Formula & Symmetry & Functional & Remark & Result \\
\hline
Li₃NpV₂S₆ & C2/m & r2SCAN & - & electron DOS effective mass 13 m_0; effective density of states at the conduction band edge at 300 K 1.1e+21 cm^-3; separation between the lowest conduction band and the next one of the same spin 0.56 eV; hole effective mass 9.9 m_0; hole DOS effective mass 13 m_0; effective density of states in the valence band at 300 K 1.2e+21 cm^-3 \\
Sc₄CoNi₂Rh & R3̄m & r2SCAN & - & average Bader charge of Sc 1.50 e; average Bader charge of Co -1.38 e; average Bader charge of Ni -1.37 e; average Bader charge of Rh -1.88 e \\
Hf₂Ru₃Sb₂ & R3m & r2SCAN & - & B/G ratio 1.99; longitudinal sound velocity 5.14 km/s; speed of sound (transverse waves) 2.82 km/s; mean sound velocity vm 3.14 km/s; Debye temperature θD 356 K; theoretical minimum κL 0.87 W/(m K) \\
CaFeCuC & P4/nmm & r2SCAN & With all its spins parallel, the crystal lies 0.96 meV per spin above this order in r2SCAN, which is far less than in the model. So its spins don't follow the model, and none of these values can be relied on & avg. spin mag. moment per Fe (own + induced) 0.89 Bohr magnetons \\
Li₃LaSb₂ & P3̄m1 & r2SCAN & - & electron DOS effective mass 0.92 m_0; effective density of states at the conduction band edge at 300 K 2.2e+19 cm^-3; energy difference between the first and second conduction bands 1.17 eV; hole effective mass 0.41 m_0; hole DOS effective mass 0.96 m_0; effective density of states in the valence band at 300 K 2.4e+19 cm^-3 \\
CuHgZnF6 & C2/c & r2SCAN+U & - & E above hull 26 meV/atom; density ρ 6.14 g/cm^3; spin-orbit-corrected formation energy per atom -2.005 eV/atom \\
Y₃RhPt₂In₃ & P6̄2m & r2SCAN & - & unscreened Drude plasma energy 3.91 eV; smallest principal Drude plasma energy ħω_p 3.60 eV; ħω of the lowest plasmon 12.89 eV; total solar absorptance of an opaque surface 45 %; VLT (10 nm film) 30 %; width of the hyperbolic region 0.00 eV \\
BaBeO₂ & P3₁21 & r2SCAN & - & average volume per atom 13.9 A^3/atom \\